compound	symmetry	system	theory	lattice constant a [angstrom]	average distance from the dopant site to its nearest neighbor [angstrom]	change in cell volume per atom [%]
K$_2$PdCl$_6$	Fm$\bar{3}$m, cubic	substitutional S impurity at the Cl site (S$_\text{Cl}$), S doping level: 4.17%	PBE	9.948	2.294	-0.218